1. IrRh2, (001) surface slab, about 11 Å thick, with Pt for the outermost Ir: GGA-PBEsol work function 5.47 eV
2. B2 cobalt monoaluminide (Pm-3m), point defect Li_Co, 1 in 16: r²SCAN substitution energy 1.11 eV
3. Hg2Zn4S3Se3 (P1), point defect V_Zn^{×} (site 1 of 4), 24-atom cell, from the pure elements: r²SCAN formation energy 3.74 eV
4. Zr3PtNi2Zn3 (P-62m): r²SCAN volume 16.1 Å³/atom
5. Sc6MoAs2(10-10) slab (P-62m), 12.6 Å film: r²SCAN mean distance to the nearest neighbour 2.764 Å, distance between the film's outermost nuclei 10.96 Å, shortest distance between two atoms 2.679 Å
6. Zr2MoN3 (C2/m): GGA-PBEsol density of states within about 0.4 eV of the Fermi level 0.325 states/eV per atom, shear modulus (Hill average) 171.1 GPa, Young's modulus (Hill average) 430.1 GPa, Poisson's ratio (Hill average) 0.257, longitudinal speed of sound in a polycrystal 8.060 km/s, transverse speed of sound in a polycrystal 4.611 km/s
7. YCuMnGe2 (I-4m2), point defect V_Ge^{×}, 25-atom cell, from the pure elements: GGA-PBEsol formation energy 2.20 eV
8. RhAlIn2 (Pnma): PET-OMat-S (machine-learned potential) highest zone-centre vibration of the computed cell 274.5 cm⁻¹, energy of mixing from RhIn3 and RhAl3 in the Pnma structure 108.9 meV/atom
9. Ti3Ni4 (R-3), point defect Li_Ti, 1 in 12: r²SCAN density of states within about 0.4 eV of the Fermi level 0.770 states/eV per atom
10. Zr3Rh2PdAl3 (P31m): r2SCAN+SOC density of states within about 0.4 eV of the Fermi level 0.450 states/eV per atom
11. germanium disulphide (GeS2) (Fdd2), point defect C_S (site 1 of 3), 1 in 24: GGA-PBEsol theoretical widest gap near the Fermi level 1.170 eV, theoretical gap between filled and empty levels 1.170 eV [experimental value: undoped GeS2 (amorphous): optical gap 3.07 eV]
12. GaAlSb2 (Pca2_1), point defect Cd_Ga, 1 in 8: HSE theoretical gap between filled and empty levels 0.000 eV
13. Ag12GaSn3 (P4/mmm), neutral Ag-on-Sn antisite (site 1 of 2), 32-atom cell: r2SCAN+SOC density of states within about 0.4 eV of the Fermi level 0.298 states/eV per atom
14. NpPd2Si2(100) slab (I4/mmm), 6.0 Å film: rVV10 (remark: not the ground state; doubtful: it includes the strain energy of another functional's geometry) surface energy 1.66 J/m2
15. SrAuAs (P6_3/mmc): r²SCAN lattice constant a 4.489 Å, lattice constant c 8.522 Å
16. HfTiCu(110) slab (P4/nmm), 6.5 Å film: r²SCAN work function 4.00 eV
17. SrScSb(100) slab (P4/nmm), 6.8 Å film: GGA-PBEsol surface energy 0.85 J/m2
18. Hf5Ti3C2N4 (P1): r²SCAN (remark: doubtful) energy of mixing from Hf4CN2 and Ti4CN2 in the P1 structure 35.87 meV/atom
19. CoNi3 (Imm2): r²SCAN bulk modulus 223 GPa
20. BaSrLaFeO6 (F-43m): MACE-MPA-0 (machine-learned potential) (remark: not the ground state) shear modulus (Hill average) 41.18 GPa, Young's modulus (Hill average) 109.8 GPa, highest zone-centre vibration of the computed cell 577.1 cm⁻¹, Poisson's ratio (Hill average) 0.334, longitudinal speed of sound in a polycrystal 5.361 km/s, transverse speed of sound in a polycrystal 2.679 km/s
21. Ca4Mg(110) slab (P-42_1c), 14.9 Å film: vdW-DF2 (remark: doubtful: it includes the strain energy of another functional's geometry) surface energy 0.35 J/m2
22. La3NiSn (P63/mmc), (10-10) surface, 12.8 Å film: r2SCAN+rVV10 surface energy 0.79 J/m2
23. BaCu2Sb2(100) slab (P4/nmm), 4.6 Å film: r²SCAN density of states within about 0.2 eV of the Fermi level 0.397 states/eV per atom
24. In7GaSe8, neutral Se vacancy (site 1 of 4) in a sheet, 32-atom cell: GGA-PBEsol (remark: doubtful) ionization potential 5.45 eV